Task: estimate the r2SCAN+rVV10 result for CoAl(110) [Pm-3m] on SrTiO3(110) [Pm-3m] (remark: this method failed a lab check: work of separation).
Answer: work of interfacial separation 1.26 J/m^2

Q: What does r2SCAN+rVV10 give for Fm-3m CaF2(110) on Pm-3m SrTiO3(100), fit 4?
A: The work of interfacial separation is 0.994 J/m^2, the closest atomic contact across the interface is 2.03 angstrom and the interface dipole Δ is -1.34 eV.

Task: estimate the r2SCAN+rVV10 result for SrF2(110) [Fm-3m] on ZnAl2Te4(001) [I-4], coincidence cell 3.
Answer: work of interfacial separation 0.751 J/m^2, closest atomic contact across the interface 1.74 angstrom and interface dipole Δ -2.64 eV

Q: What does r2SCAN+rVV10 give for CuAlO2(01-12) [R-3m] on CuGaO2(01-12) [R-3m]?
A: The work of interfacial separation is 2.42 J/m^2, the closest atomic contact across the interface is 1.89 angstrom and the interface dipole Δ is -0.111 eV.